Calculations on orthorhombic calcium magnesium silicide [No. 62] with DFT (PBE) (remark: doubtful: it includes the strain energy of another functional's geometry) yield a formation energy from the elements of -0.4 eV/atom.
With DFT (PBEsol), we obtain for the orthorhombic Mg2LaNi (0 0 1) surface [No. 63] (4.1 Å thick film) a N(E) within ~0.2 eV of E_F of 0.941 states/eV per atom.